Formula; Space group; Case; Functional; Remark; Result
SiC; F4̄3m, #216; N substituting for Si at the Si-core Lomer edge dislocation, Burgers vector 1/2⟨110⟩, line along ⟨110⟩, glide plane (001), core structure: 5/7 ring, one defect per 12.3 Å of line; r2SCAN meta-GGA; "this method missed its lab check in Si; the crystal between the cell's cores is strongly sheared"; "binding energy to the dislocation (positive = attractive) at a Fermi level 0.34 eV above the VBM 3.05 eV; binding energy to the dislocation (positive = attractive) at a Fermi level 1.66 eV above the VBM 2.82 eV"
GaAs; F4̄3m, #216; nitrogen on the arsenic sublattice at the Ga-core 90° Shockley partial dislocation, Burgers vector 1/6⟨112⟩, line along ⟨110⟩, glide plane (111), core structure: glide set, with the double-period reconstruction, one defect per 16.0 Å of line; HSE06 on r2SCAN geometries; the same calculation in r2SCAN missed its lab check in Si; binding energy to the dislocation in charge state 0 (positive = attractive) 0.62 eV
Si; Fd3̄m, #227; Ca on an interstitial site at the Frank sessile partial dislocation of interstitial type, Burgers vector 1/3⟨111⟩, line along ⟨110⟩, fault plane (111), core structure: 5/7 ring, with every atom fourfold, one defect per 15.4 Å of line; HSE06 on r2SCAN geometries; the same calculation in r2SCAN missed its lab check; "binding energy to the dislocation in charge state +2 (positive = attractive) 1.89 eV; binding energy to the dislocation in charge state +1 (positive = attractive) 2.23 eV"
InP; F-43m; N on P's site at the In core of the 30° Shockley partial, Burgers vector 1/6⟨112⟩, line along ⟨110⟩, glide plane (111), core structure: glide set, with its core atoms paired along the line, one defect per 16.7 Å of line; dielectric-dependent r2SCAN hybrid on r2SCAN geometries; the same calculation in r2SCAN missed its lab check in Si; binding energy to the dislocation in charge state 0 (positive = attractive) 0.37 eV
W; Im3̄m, #229; interstitial oxygen atom at a ⟨100⟩-type edge dislocation, b = ⟨100⟩, line direction ⟨011⟩, slip plane (011), defect spacing of 8.9 Å along the line; r2SCAN on PBEsol geometries; this method missed its lab check; binding energy to the dislocation (positive = attractive) 4.30 eV
GaN; P6₃mc, #186; O interstitial at a threading edge dislocation, Burgers vector 1/3⟨11-20⟩, line along [0001], glide plane (1-100), core structure: 5/7 ring, one defect per 10.4 Å of line; HSE06 on r2SCAN geometries; the same calculation in r2SCAN missed its lab check in Si; "binding energy to the dislocation (positive = attractive) at a Fermi level 1.6 eV above the VBM 4.07 eV; binding energy to the dislocation (positive = attractive) at a Fermi level 2.8 eV above the VBM 4.12 eV"
Pt; Fm3̄m, #225; substitutional Cr on the Pt site at the 1/2⟨110⟩ 60° dislocation, Burgers vector b = 1/2⟨110⟩, ξ = ⟨110⟩, glide on (111), linear defect density of 1 per 8.3 Å; RPBE on PBEsol geometries; the same calculation in r2SCAN missed its lab check in other metals; binding energy to the dislocation (positive = attractive) 0.02 eV
BAs; F4̄3m, #216; Ge substituting for As at the As core of a 30° Shockley partial, Burgers vector 1/6⟨112⟩, line along ⟨110⟩, glide plane (111), core structure: glide set, with its core atoms paired along the line, one defect per 13.5 Å of line; r2SCAN meta-GGA; "this method missed its lab check in Si; the clean dislocation would itself be charged; includes the potential of a charged line, which depends on the cell"; binding energy to the dislocation in charge state -1 (positive = attractive) 0.75 eV
ZnS; F4̄3m, #216; nitrogen on the sulfur sublattice at the Zn-core 30° Shockley partial dislocation, Burgers vector 1/6⟨112⟩, line along ⟨110⟩, glide plane (111), core structure: glide set, unreconstructed, one defect per 15.2 Å of line; r2SCAN meta-GGA; "this method missed its lab check in Si; includes the potential of a charged line, which depends on the cell"; "binding energy to the dislocation (positive = attractive) at a Fermi level 0.99 eV above the VBM 0.86 eV; binding energy to the dislocation (positive = attractive) at a Fermi level 1.88 eV above the VBM 0.86 eV"
CdTe; F4̄3m, #216; Cd vacancy at the Cd-core 30° Shockley partial, Burgers vector 1/6⟨112⟩, line along ⟨110⟩, glide plane (111), core structure: glide set, unreconstructed, one defect per 18.5 Å of line; HSE06 on r2SCAN geometries; "the same calculation in r2SCAN missed its lab check in Si; includes the potential of a charged line, which depends on the cell"; "binding energy to the dislocation (positive = attractive) at a Fermi level 0.38 eV above the VBM 1.05 eV; binding energy to the dislocation (positive = attractive) at a Fermi level 1.46 eV above the VBM 1.37 eV"
Nb; Im3̄m, #229; substitutional Sc on the Nb site at the 1/2⟨111⟩ edge dislocation, Burgers vector b = 1/2⟨111⟩, ξ = ⟨112⟩, glide on (110), linear defect density of 1 per 8.0 Å; r2SCAN on PBEsol geometries; this method missed its lab check in other metals; binding energy to the dislocation (positive = attractive) 0.63 eV